DFT results

At the r2SCAN level, a Ga atom (neighbours O at 1.82, 1.82, 1.88 and 1.89 Å; nearest metal Ga at 2.93 Å; 3.99 Å from the defect) at an O vacancy holding one H (charge 0; as H on metal; the missing O was bonded to 1 In, 1 Ga and 1 Zn; nearest metals In at 2.1 Å, Zn at 2.1 Å, Ga at 3.0 Å, Ga at 3.5 Å and Zn at 3.7 Å) in InGaZnO4 (amorphous, low density, 4.75 g/cm³) (remark: a learned potential made the glass; this form is never the stable one in HSE06) shows a s-projected atomic spin population (PAW sphere) of 0.001 electrons, an on-site p spin magnetisation within the PAW radius of 0.001 electrons and a nd↑ − nd↓ in the atom's PAW sphere of 0.001 electrons.